{"compound": "Ti₆PtTe₂", "space_group": "P6̄2m", "system": "V_Te⁰ defect, pure-element reservoirs, 27-atom supercell", "method": "optB88-vdW", "remark": "doubtful: it includes the strain energy of another functional's geometry", "formation enthalpy [eV]": 3.5}
{"compound": "MoCoGe", "space_group": "Pnma", "method": "HSE06", "calculated bandgap energy [eV]": 0.0}
{"compound": "Zr₃RhCo₂Ga₃", "space_group": "P6̄2m", "method": "r2SCAN", "lattice parameter a [Å]": 7.032, "c-axis length [Å]": 3.331, "D_calc [g/cm³]": 8.189, "mean nearest-neighbor separation [Å]": 2.610, "minimum atomic pair distance r_min [Å]": 2.551}
{"compound": "Pt2Sn3", "space_group": "P63/mmc", "system": "Fe substituting for Pt, 8.33% Fe", "method": "HSE06", "remark": "doubtful: differences from other cells or methods may come from unequal k-meshes, smearings or other settings", "density of states within about 0.4 eV of the Fermi energy [states/eV per atom]": 0.243}
{"compound": "MnNi₃(1 0 0) surface", "space_group": "I4/mmm", "system": "5.2 Å thick", "method": "PBEsol+DMFT", "remark": "not the ground state", "highest long-lived on-site d-electron moment in the paramagnetic (PM) phase [μB]": 3.866, "max. d-shell μ_inst [μB]": 3.956}
{"compound": "HCoOCl", "space_group": "P63mc", "system": "(11-20) surface, 4.9 Å film", "method": "HISS", "calculated bandgap energy [eV]": 5.1}
{"compound": "indium antimonide", "space_group": "P3m1", "system": "Re_In defect, 1/18 substitution", "method": "PBEsol", "remark": "doubtful", "net magnetic moment of the simulation cell (spin only) [μB]": 0.250, "largest single-site spin moment (m_max) [μB]": 0.141}
{"compound": "HfSi₂C₃", "space_group": "Imm2", "system": "La_Hf defect, 1/9 substitution", "method": "MS-B86bl", "calculated E_LUMO − E_HOMO [eV]": 0.000}